Simulation summary

1. LaSnS3 in Pnma: r²SCAN states at Fermi level with spin-orbit coupling 0.30 per eV per atom